DFT results

pristine monoclinic HfO$_2$(001), surface Hf atom (bonded to 4 O, and to 2 F of the adsorbate; 0.8 Å below the adsorbate-free surface's top heavy atom) beside reacted BF3 (split into BF2 (on Hf and O) and F (on Hf)), 0.95 nm⁻² coverage by HSE06 ΔSCF on r2SCAN+rVV10 geometries (remark: its lab check passed, but had no case like this; the surface is metastable, as it has a lower form; other products may be lower; less sure for a transition metal in a compound) → core-level Hf 4f7/2 binding-energy shift (relative to the substrate's own line) 0.29 eV